First-principles data

| Compound | Case | Theory | Remark | Result |
|---|---|---|---|---|
| clean (001) surface of GaAs in the c(4×4)β structure | neutral In atom on Ga's site, surface supercell of 1.28 nm² | r2SCAN+rVV10 | this method missed its lab check | segregation energy from the ninth atomic layer to the third atomic layer (negative if favourable) -0.26 eV; segregation energy from the ninth atomic layer to the fifth atomic layer (negative if favourable) -0.05 eV; segregation energy from the ninth atomic layer to the seventh atomic layer (negative if favourable) -0.05 eV |
| clean (001) surface of GaAs in the c(4×4)β structure | neutral Ge atom on Ga's site, surface supercell of 1.28 nm² | HSE06-D3(BJ)//r2SCAN+rVV10 | r2SCAN+rVV10 missed its lab check | segregation energy from the ninth atomic layer to the third atomic layer (negative if favourable) -0.79 eV; segregation energy from the ninth atomic layer to the fifth atomic layer (negative if favourable) -0.30 eV; segregation energy from the ninth atomic layer to the seventh atomic layer (negative if favourable) -0.12 eV |
| H-covered InP(001)-2×2 | neutral Te atom on P's site, one H on each dimer, 1.39 nm² cell | rev-vdW-DF2//r2SCAN+rVV10 | r2SCAN+rVV10 missed its lab check | segregation energy from the ninth atomic layer to the third atomic layer (negative if favourable) -0.24 eV; segregation energy from the ninth atomic layer to the fifth atomic layer (negative if favourable) -0.17 eV; segregation energy from the ninth atomic layer to the seventh atomic layer (negative if favourable) -0.10 eV |
| clean GaAs(001)-c(4×4)β | neutral Zn atom on Ga's site, 1.28 nm² cell | HSE06-D3(BJ)//r2SCAN+rVV10 | r2SCAN+rVV10 missed its lab check; may include the trapping of the dopant's carrier | segregation energy from the ninth atomic layer to the third atomic layer (negative if favourable) -0.48 eV |